Simulation summary

With r2SCAN meta-GGA, we obtain for an O atom (bonded to 3 In; 2.60 Å from the defect) at interstitial H (charge -1; as a hydroxyl; nearest metals Ga at 2.3 Å, Zn at 2.5 Å, Zn at 2.8 Å, Ga at 2.9 Å and In at 2.9 Å) in amorphous 2:3:1 indium-gallium-zinc oxide (remark: such values missed their lab check; a learned potential made the glass; it may ionize in a larger cell; metals trap two of the electrons, and in HSE06 such forms are almost never as stable as charge +1) a quadrupole coupling C_Q of ¹⁷O of 3.76 MHz and a field-gradient asymmetry η of 0.21. Calculations on an O atom (bonded to 3 Ga; 2.67 Å from the defect) at interstitial H (charge -1; as H on metal; nearest metals Zn at 1.6 Å, Ga at 1.9 Å, Ga at 2.9 Å, Ga at 2.9 Å and Ga at 3.0 Å) in a-Ga-Zn-O (cation ratio Ga:Zn = 2:1) with r2SCAN meta-GGA (remark: such values missed their lab check; a learned potential made the glass; usually not the lowest form at this charge) yield a quadrupole coupling C_Q of ¹⁷O of 5.33 MHz and a field-gradient asymmetry η of 0.09. With r2SCAN meta-GGA, we obtain for an O atom (bonded to 1 Ga and 2 Zn; 2.87 Å from the defect) at two interstitial H from a split H2 (charge 0; as one H on metal and a hydroxyl; the metals nearest to either H are Zn at 1.6 Å, In at 2.7 Å, In at 2.8 Å, Zn at 2.8 Å and In at 3.1 Å) in amorphous 2:1:2 indium-gallium-zinc oxide (remark: such values missed their lab check; a learned potential made the glass) a quadrupole coupling C_Q of ¹⁷O of 4.60 MHz and a field-gradient asymmetry η of 0.35. With LAK on r2SCAN geometries, we obtain for an O atom (bonded to 1 In and 2 Ga; 3.36 Å from the defect) at interstitial H (charge +1; as a hydroxyl; nearest metals Ga at 2.5 Å, In at 2.7 Å, In at 2.7 Å, Ga at 2.8 Å and In at 3.1 Å) in amorphous In-Ga oxide (In:Ga = 1:1) (remark: such values missed their lab check; a learned potential made the glass) a quadrupole coupling C_Q of ¹⁷O of 4.64 MHz. With HSE06 on r2SCAN geometries, we obtain for an O atom (bonded to 2 In and 1 Ga; 2.78 Å from the defect) at an O vacancy holding one H (charge +1; as H on metal; the missing O was bonded to 4 In; nearest metals In at 2.2 Å, In at 2.4 Å, In at 2.6 Å, In at 2.7 Å and Ga at 2.9 Å) in a-In-Ga-O (cation ratio In:Ga = 3:1) (remark: such values missed their lab check; a learned potential made the glass) a quadrupole coupling C_Q of ¹⁷O of 4.64 MHz. With HSE06 on r2SCAN geometries, we obtain for an O atom (of a hydroxyl; neighbours Ga at 1.87 Å (which has 4 O), Ga at 1.96 Å (5 O); H at 0.986 Å; 0.99 Å from the defect) at interstitial H (charge -1; as a hydroxyl; nearest metals Ga at 2.5 Å, Ga at 2.5 Å, Ga at 2.7 Å, Ga at 2.9 Å and Ga at 3.1 Å) in Ga$_{2}$O$_{3}$ with an amorphous structure (remark: such values missed their lab check; a learned potential made the glass; metals trap two of the electrons) a quadrupole coupling C_Q of ¹⁷O of 8.07 MHz and a field-gradient asymmetry η of 0.40. Calculations on an O atom (bonded to 2 In and 1 Ga; 3.31 Å from the defect) at interstitial H (charge +1; as a hydroxyl; nearest metals In at 2.4 Å, Zn at 2.5 Å, In at 2.6 Å, In at 2.7 Å and In at 3.0 Å) in amorphous 5:1:6 indium-gallium-zinc oxide with LAK on r2SCAN geometries (remark: such values missed their lab check; a learned potential made the glass; the sign means little, as η is near 1) yield a quadrupole coupling C_Q of ¹⁷O of 4.94 MHz. With HSE06 on r2SCAN geometries, we obtain for an O atom (bonded to 2 In, 1 Ga and 1 Zn; 3.58 Å from the defect) at an O vacancy (charge +2; the missing O was bonded to 1 In, 2 Ga and 1 Zn; nearest metals Zn at 2.4 Å, Ga at 2.5 Å, In at 2.8 Å, Ga at 2.9 Å and Ga at 3.5 Å) in amorphous In-Ga-Zn oxide (In:Ga:Zn = 3:2:1) (remark: such values missed their lab check; a learned potential made the glass; the sign means little, as η is near 1) a quadrupole coupling C_Q of ¹⁷O of 2.27 MHz. With HSE06 on r2SCAN geometries, we obtain for an O atom (bonded to 1 In and 2 Ga; 3.22 Å from the defect) at an O vacancy (charge +2; the missing O was bonded to 2 In and 1 Ga; nearest metals In at 2.3 Å, Ga at 2.6 Å, In at 2.8 Å, Zn at 3.0 Å and In at 3.8 Å) in amorphous In-Ga-Zn oxide (In:Ga:Zn = 4:1:1) (remark: such values missed their lab check; a learned potential made the glass; the sign means little, as η is near 1) a quadrupole coupling C_Q of ¹⁷O of -5.09 MHz. With HSE06 on r2SCAN geometries, we obtain for an O atom (bonded to 3 In and 1 Ga; 3.90 Å from the defect) at an O vacancy (charge +2; the missing O was bonded to 2 In and 1 Ga; nearest metals Ga at 2.0 Å, In at 2.2 Å, In at 2.6 Å, In at 3.0 Å and Ga at 3.4 Å) in a-In-Ga-O (cation ratio In:Ga = 2:1) (remark: such values missed their lab check; a learned potential made the glass) a quadrupole coupling C_Q of ¹⁷O of -2.53 MHz. With r2SCAN meta-GGA, we obtain for an O atom (neighbours In at 2.15 Å (which has 5 O), In at 2.16 Å (6 O), In at 2.18 Å (6 O), In at 2.42 Å (5 O); 2.75 Å from the defect) at an O vacancy (charge 0; the missing O was bonded to 4 In; nearest metals In at 1.8 Å, In at 1.9 Å, In at 2.2 Å, In at 2.9 Å and In at 3.5 Å) in In$_{2}$O$_{3}$ with an amorphous structure (remark: such values missed their lab check; a learned potential made the glass; it may ionize in a larger cell) a quadrupole coupling C_Q of ¹⁷O of -2.51 MHz and a field-gradient asymmetry η of 0.57. With r2SCAN meta-GGA, we obtain for an O atom (bonded to 3 Ga; 3.89 Å from the defect) at interstitial H (charge -1; as H on metal; nearest metals Ga at 1.6 Å, Ga at 2.9 Å, In at 3.4 Å, In at 3.4 Å and Ga at 3.5 Å) in amorphous In-Ga oxide (In:Ga = 1:5) (remark: such values missed their lab check; a learned potential made the glass; usually not the lowest form at this charge) a quadrupole coupling C_Q of ¹⁷O of 5.26 MHz and a field-gradient asymmetry η of 0.29. With HSE06 on r2SCAN geometries, we obtain for an O atom (bonded to 3 Ga; 3.85 Å from the defect) at interstitial H (charge -1; as a hydroxyl; nearest metals Zn at 2.5 Å, Ga at 2.5 Å, Ga at 2.6 Å, Ga at 2.6 Å and Ga at 2.8 Å) in amorphous Ga-Zn oxide (Ga:Zn = 5:1) (remark: such values missed their lab check; a learned potential made the glass; metals trap two of the electrons) a quadrupole coupling C_Q of ¹⁷O of 5.95 MHz. Calculations on an O atom (bonded to 1 Ga and 2 Zn; 1.56 Å from the defect) at interstitial H (charge -1; as a hydroxyl; nearest metals Zn at 2.3 Å, Zn at 2.4 Å, Ga at 2.6 Å, Zn at 2.6 Å and In at 3.0 Å) in amorphous 1:3:6 indium-gallium-zinc oxide with r2SCAN meta-GGA (remark: such values missed their lab check; a learned potential made the glass; metals trap two of the electrons, and in HSE06 such forms are almost never as stable as charge +1; includes a lasting rearrangement of the glass) yield a quadrupole coupling C_Q of ¹⁷O of 3.67 MHz and a field-gradient asymmetry η of 0.83. Calculations on an O atom (bonded to 2 In and 1 Zn; 3.16 Å from the defect) at an O vacancy holding one H (charge -1; as H on metal; the missing O was bonded to 3 In and 1 Zn; nearest metals Zn at 2.1 Å, In at 2.3 Å, In at 2.5 Å, In at 2.5 Å and In at 2.8 Å) in underdense amorphous InGaZnO$_{4}$ of density 5.53 g/cm³ with r2SCAN meta-GGA (remark: such values missed their lab check; a learned potential made the glass; it may ionize in a larger cell; metals trap two of the electrons, and in HSE06 such forms are almost never as stable as charge +1) yield a quadrupole coupling C_Q of ¹⁷O of 5.16 MHz and a field-gradient asymmetry η of 0.63. Calculations on an O atom (bonded to 4 Ga; 3.94 Å from the defect) at an O vacancy holding one H (charge +1; as H on metal; the missing O was bonded to 2 Ga and 1 Zn; nearest metals Ga at 1.7 Å, Ga at 2.2 Å, Zn at 2.7 Å, Ga at 2.9 Å and Ga at 3.5 Å) in amorphous 1:4:1 indium-gallium-zinc oxide with LAK on r2SCAN geometries (remark: such values missed their lab check; a learned potential made the glass) yield a quadrupole coupling C_Q of ¹⁷O of 1.65 MHz. Calculations on an O atom (bonded to 2 In and 2 Zn; 3.94 Å from the defect) at interstitial H (charge -1; as H on metal; nearest metals Zn at 1.7 Å, In at 2.0 Å, Zn at 2.7 Å, In at 2.8 Å and Zn at 2.9 Å) in a-In-Zn-O (cation ratio In:Zn = 1:2) with LAK on r2SCAN geometries (remark: such values missed their lab check; a learned potential made the glass; usually not the lowest form at this charge; includes a lasting rearrangement of the glass) yield a quadrupole coupling C_Q of ¹⁷O of -2.23 MHz. With r2SCAN meta-GGA, we obtain for an O atom (bonded to 3 In and 1 Ga; to 4 In without the defect; 2.38 Å from the defect) at an O vacancy (charge 0; the missing O was bonded to 2 Ga and 1 Zn; nearest metals Ga at 1.5 Å, Ga at 1.7 Å, Zn at 2.1 Å, Ga at 3.2 Å and In at 3.5 Å) in amorphous 10:1:1 indium-gallium-zinc oxide (remark: such values missed their lab check; a learned potential made the glass; it may ionize in a larger cell) a quadrupole coupling C_Q of ¹⁷O of -2.55 MHz and a field-gradient asymmetry η of 0.50. With LAK on r2SCAN geometries, we obtain for an O atom (of a hydroxyl; neighbours Ga at 2.00 Å (which has 5 O), Zn at 2.04 Å (4 O), In at 2.35 Å (6 O); H at 0.974 Å; 0.97 Å from the defect) at interstitial H (charge +1; as a hydroxyl; nearest metals Ga at 2.4 Å, In at 2.5 Å, Zn at 2.6 Å, Zn at 2.7 Å and In at 3.2 Å) in amorphous 2:1:3 indium-gallium-zinc oxide (remark: such values missed their lab check; a learned potential made the glass; includes a lasting rearrangement of the glass) a quadrupole coupling C_Q of ¹⁷O of -5.85 MHz and a field-gradient asymmetry η of 0.24. Calculations on an O atom (bonded to 1 In and 2 Ga; 2.96 Å from the defect) at an O vacancy holding one H (charge +1; as H on metal; the missing O was bonded to 1 In and 2 Ga; nearest metals Ga at 1.7 Å, In at 2.7 Å, Ga at 2.9 Å, Ga at 3.0 Å and Zn at 3.1 Å) in amorphous In-Ga-Zn oxide (In:Ga:Zn = 1:2:1) with HSE06 on r2SCAN geometries (remark: such values missed their lab check; a learned potential made the glass) yield a quadrupole coupling C_Q of ¹⁷O of 5.98 MHz. With LAK on r2SCAN geometries, we obtain for an O atom (bonded to 1 Ga and 3 Zn; to 1 Ga and 2 Zn without the defect; 2.97 Å from the defect) at interstitial H (charge -1; as a hydroxyl; nearest metals Zn at 2.4 Å, Zn at 2.4 Å, Zn at 2.6 Å, Zn at 2.7 Å and Zn at 3.2 Å) in a-Ga-Zn-O (cation ratio Ga:Zn = 1:1) (remark: such values missed their lab check; a learned potential made the glass; metals trap two of the electrons; includes a lasting rearrangement of the glass) a quadrupole coupling C_Q of ¹⁷O of -1.94 MHz. With LAK on r2SCAN geometries, we obtain for an O atom (bonded to 1 In and 3 Ga; 3.64 Å from the defect) at an O vacancy holding two H (charge 0; as two H on metals; the missing O was bonded to 1 In and 2 Ga; nearest metals Ga at 2.0 Å, Ga at 2.2 Å, In at 2.3 Å, Ga at 2.8 Å and Ga at 3.5 Å) in a-In-Ga-O (cation ratio In:Ga = 1:2) (remark: such values missed their lab check; a learned potential made the glass) a quadrupole coupling C_Q of ¹⁷O of 1.12 MHz. Calculations on an O atom (bonded to 1 In and 3 Zn; 3.90 Å from the defect) at interstitial H (charge -1; as a hydroxyl; nearest metals Ga at 2.3 Å, Zn at 2.6 Å, In at 2.7 Å, Ga at 2.8 Å and In at 2.8 Å) in amorphous 3:1:2 indium-gallium-zinc oxide with HSE06 on r2SCAN geometries (remark: such values missed their lab check; a learned potential made the glass; it may ionize in a larger cell; metals trap two of the electrons, and in HSE06 such forms are almost never as stable as charge +1) yield a quadrupole coupling C_Q of ¹⁷O of 1.79 MHz. With HSE06 on r2SCAN geometries, we obtain for an O atom (bonded to 4 Zn at 1.96 to 2.04 Å) in a-In-Zn-O (cation ratio In:Zn = 1:1) (sample 7, generated by quenching, no defect introduced) (remark: such values missed their lab check; a learned potential made the glass) a quadrupole coupling C_Q of ¹⁷O of -2.08 MHz. Calculations on an O atom (bonded to 3 In and 1 Ga; 3.42 Å from the defect) at an O vacancy holding one H (charge -1; as H on metal; the missing O was bonded to 2 In and 2 Zn; nearest metals In at 1.6 Å, In at 2.0 Å, Zn at 2.1 Å, Zn at 3.2 Å and Zn at 3.5 Å) in amorphous 5:1:3 indium-gallium-zinc oxide with HSE06 on r2SCAN geometries (remark: such values missed their lab check; a learned potential made the glass; metals trap two of the electrons, and in HSE06 such forms are almost never as stable as charge +1) yield a quadrupole coupling C_Q of ¹⁷O of -2.85 MHz. Calculations on an O atom (bonded to 4 Zn; 3.78 Å from the defect) at an O vacancy holding one H (charge +1; as H on metal; the missing O was bonded to 5 Zn; nearest metals Zn at 2.1 Å, Zn at 2.1 Å, Zn at 2.4 Å, Zn at 2.4 Å and Zn at 2.8 Å) in a-Ga-Zn-O (cation ratio Ga:Zn = 1:5) with HSE06 on r2SCAN geometries (remark: such values missed their lab check; a learned potential made the glass) yield a quadrupole coupling C_Q of ¹⁷O of 3.34 MHz. Calculations on an O atom (bonded to 4 In at 2.12 to 2.40 Å) in a-In-Zn-O (cation ratio In:Zn = 5:1) (sample 7, generated by quenching, no defect introduced) with r2SCAN meta-GGA (remark: such values missed their lab check; a learned potential made the glass) yield a quadrupole coupling C_Q of ¹⁷O of 2.66 MHz and a field-gradient asymmetry η of 0.36. With LAK on r2SCAN geometries, we obtain for an O atom (bonded to 1 In and 2 Zn; 3.05 Å from the defect) at interstitial H (charge -1; as a hydroxyl; nearest metals Zn at 2.3 Å, Zn at 2.5 Å, Zn at 2.5 Å, Zn at 2.5 Å and In at 2.8 Å) in a-In-Zn-O (cation ratio In:Zn = 1:5) (remark: such values missed their lab check; a learned potential made the glass; it may ionize in a larger cell; metals trap two of the electrons, and in HSE06 such forms are almost never as stable as charge +1; includes a lasting rearrangement of the glass) a quadrupole coupling C_Q of ¹⁷O of 3.20 MHz. With LAK on r2SCAN geometries, we obtain for an O atom (bonded to 1 Ga and 2 Zn; 2.86 Å from the defect) at interstitial H (charge -1; as H on metal; nearest metals Ga at 1.6 Å, Zn at 2.9 Å, Zn at 3.1 Å, Ga at 3.2 Å and Zn at 3.4 Å) in a-Ga-Zn-O (cation ratio Ga:Zn = 1:2) (remark: such values missed their lab check; a learned potential made the glass; usually not the lowest form at this charge) a quadrupole coupling C_Q of ¹⁷O of 4.06 MHz. Calculations on an O atom (bonded to 2 Ga and 1 Zn; 3.56 Å from the defect) at an O vacancy holding one H (charge +1; as H on metal; the missing O was bonded to 1 Ga and 3 Zn; nearest metals Zn at 1.9 Å, Zn at 1.9 Å, Ga at 2.4 Å, Zn at 3.0 Å and Ga at 3.4 Å) in amorphous 1:3:2 indium-gallium-zinc oxide with r2SCAN meta-GGA (remark: such values missed their lab check; a learned potential made the glass) yield a quadrupole coupling C_Q of ¹⁷O of -4.26 MHz and a field-gradient asymmetry η of 0.74. With r2SCAN meta-GGA, we obtain for an O atom (bonded to 1 In and 3 Zn; 2.75 Å from the defect) at an O vacancy holding one H (charge +1; as H on metal; the missing O was bonded to 1 In and 3 Zn; nearest metals Zn at 1.8 Å, Zn at 1.8 Å, Zn at 2.0 Å, In at 2.4 Å and Ga at 3.6 Å) in amorphous In-Ga-Zn oxide (In:Ga:Zn = 1:1:4) (remark: such values missed their lab check; a learned potential made the glass) a quadrupole coupling C_Q of ¹⁷O of 3.95 MHz and a field-gradient asymmetry η of 0.45.